First-principles data

compound & space group & case & functional & remark & result \\
\hline
GaAl2Sb3 & P3m1 & (11-20) surface, 8.7 Å film & PBEsol & - & surface energy 0.59 J/m² \\
SnPtS4 & P2/m & sheet, 1 layer & HSE06 & - & electron affinity 4.61 eV \\
LaPtIn & P-62m & - & MACE-MPA-0 (machine-learned potential) & - & volume 24.3 Å³ per atom \\
NbCrP & Pnma & - & PBE+rVV10L & - & net magnetic moment 0.48 μB per atom \\
Bi$_2$SbGaTe$_6$ & Cm & atomically thin sheet, 1-layer & LDA & doubtful: it includes the strain energy of another functional's geometry & formation energy -0.08 eV per atom \\
HgCd$_2$S$_2$Se & P3m1 & - & PBEsol & - & volume 26.0 Å³ per atom \\
Mg$_2$ZnS$_3$ & P-3m1 & - & PBE+D3 & - & calculated band gap 1.59 eV \\
Pb$_2$SnSe$_3$ & P-3m1 & - & PBEsol & - & calculated gap between filled and empty levels 0.137 eV \\
InGaAlP3 & P3m1 & Si substituting for P (next to 1 Ga and 3 In), 1 in 12 & PBE & doubtful: the moment doesn't fit the electron count, so bands are partly filled on this k-mesh & calculated widest gap near the Fermi level 0.441 eV; calculated gap between filled and empty levels 0.000 eV \\
potassium hexafluororhodate(IV) & - & slab model of the (10-10) surface, thickness ≈ 10 Å, Rb substituted for the outermost K & PBEsol & - & mean distance to the nearest neighbour 2.110 Å; height between the outermost atoms 8.155 Å; distance from a replaced site to the nearest atom of the rest of the film 2.762 Å \\
LiMgPdHg & F-43m & (110) surface, 6.9 Å film & PBE & - & calculated band gap 0.00 eV \\
ZnAl$_2$ & P-3m1 & (10-10) surface, 12.1 Å thin film & PBEsol & - & density of states within about 0.2 eV of the Fermi level 0.348 states/eV per atom \\
InAlO3 & C2/m & - & LDA & - & volume 11.6 Å³ per atom \\
ScZnInO4 & R3m & (11-20) surface, 3.4 Å film & SevenNet-l3i5+D3(BJ) (machine-learned potential) & - & surface energy 1.05 J/m² \\
RuPdGe$_2$ & P2$_1$ & (100) surface, 9.7 Å thin film & PBE & - & density of states within about 0.2 eV of the Fermi level 0.332 states/eV per atom \\
ordered GeS$_{0.5}$Te$_{0.5}$ & Cm & (010) surface, 6.0 Å thin film & TPSS & - & ionization potential 4.74 eV \\